Calculated properties

Formula	System	Method	Remark	Harmonic vibrational frequency [cm-1]
α-cristobalite SiO2(101) with 4.9 single silanols per nm²	band of the O-H stretch of hydrogen-bonded OH bonded to Si (one mode per cell) at the reacting site before the step Al-O-H* + Hf(NMe2)4 → Al-O-Hf(NMe2)3* + HNMe2 (earlier: AlMe3 monomer binds at O-H and loses Me as CH4, then H2O replaces the grafted group's Me with OH, releasing CH4 (twice)), 1.6 nm² cell	PBEsol	such values missed their lab check in r2SCAN+rVV10	2945